LaFeAl2O6 [R3], neutral Al vacancy (site 1 of 2), 40-atom cell; HSE06 hybrid DFT (remark: not the ground state); calculated width of the largest electronic gap close to EF: 1.128 eV; calculated ε(lowest unoccupied) − ε(highest occupied): 0.000 eV; total spin magnetic moment of the cell: 17 μ_B; largest local magnetic moment (spin contribution): 3.935 μ_B
HfAg₂Fr₂Se₄ [C2, no. 5], gold-for-silver substitution (Au_Ag) (site 1 of 2), 1/8 substitution; DD-RSH-CAM; calculated width of the largest electronic gap close to EF: 3.113 eV; calculated ε(lowest unoccupied) − ε(highest occupied): 3.113 eV
AuCs₄Br₃ [Cmmm, no. 65], tellurium-for-bromine substitution (Te_Br) (site 1 of 2), 1/12 substitution; DFT (PBEsol); calculated width of the largest electronic gap close to EF: 2.748 eV; calculated ε(lowest unoccupied) − ε(highest occupied): 0.000 eV
TlSbSe₂ [P1, no. 1]; HSE06 hybrid DFT; calculated width of the largest electronic gap close to EF: 0.801 eV; calculated ε(lowest unoccupied) − ε(highest occupied): 0.801 eV [measured: TlSbSe2 (monoclinic, P21): band gap 0.82 eV (single crystal)]
Ta₃TiO₆ [R-3, no. 148]; HISS; calculated width of the largest electronic gap close to EF: 1.528 eV; calculated ε(lowest unoccupied) − ε(highest occupied): 1.528 eV
InAl5P2As4 [P1]; EV93; calculated width of the largest electronic gap close to EF: 2.022 eV; calculated ε(lowest unoccupied) − ε(highest occupied): 2.022 eV
RhRb₅SeO₂ [P4/mmm, no. 123], neutral selenium vacancy (V_Se), 36-atom supercell; BLYP (remark: doubtful: the moment doesn't fit the electron count, so bands are partly filled on this k-mesh); calculated width of the largest electronic gap close to EF: 0.533 eV; calculated ε(lowest unoccupied) − ε(highest occupied): 0.000 eV
In4GaAl3Sb8 [Fmm2], neutral In-on-Al antisite (site 1 of 2), 32-atom cell; HSE06 hybrid DFT; calculated width of the largest electronic gap close to EF: 0.897 eV; calculated ε(lowest unoccupied) − ε(highest occupied): 0.897 eV
MnCaCl₆, neutral chlorine vacancy (V_Cl) in a sheet, 32-atom supercell; HSE06 hybrid DFT; calculated width of the largest electronic gap close to EF: 2.046 eV; calculated ε(lowest unoccupied) − ε(highest occupied): 2.046 eV; total spin magnetic moment of the cell: 13 μ_B; largest local magnetic moment (spin contribution): 3.626 μ_B
TaInMn₂O₆ [R3, no. 146], lead-for-indium substitution (Pb_In), 1/4 substitution; HSE06 hybrid DFT (remark: doubtful: the run may have ended in a false, metastable or unconverged electronic or spin state); calculated width of the largest electronic gap close to EF: 3.167 eV; calculated ε(lowest unoccupied) − ε(highest occupied): 3.167 eV; total spin magnetic moment of the cell: 3 μ_B; largest local magnetic moment (spin contribution): 4.561 μ_B
EuMoO₄ (europium(II) molybdate) [C2/c, no. 15]; HSE06 hybrid DFT; calculated width of the largest electronic gap close to EF: 1.551 eV; calculated ε(lowest unoccupied) − ε(highest occupied): 1.551 eV; largest local magnetic moment (spin contribution): 6.866 μ_B
GaIrTiMg [F-43m, no. 216], niobium-for-titanium substitution (Nb_Ti), 1/16 substitution; HSE06 hybrid DFT; calculated width of the largest electronic gap close to EF: 1.590 eV; calculated ε(lowest unoccupied) − ε(highest occupied): 0.000 eV